Ba4NiPt7P12 (P-1); WC (remark: doubtful: it includes the strain energy of another functional's geometry); mixing enthalpy with respect to P21/c BaPt2P3 and P21/c BaNi2P3 12.44 meV per atom